{"compound": "baddeleyite-type hafnia", "system": "strontium-for-hafnium substitution complexed with a silicon-for-hafnium substitution, charge -1, spin 1/2, about C1 symmetry, nucleus: Si with 5 O at 1.67 to 1.84 Å, part of the defect, 3.0 Å from the atom with the most spin", "method": "r2SCAN on HSE06 geometries", "remark": "this charge is never the stable one", "net spin on the atom (in its Voronoi cell) [electrons]": -0.004}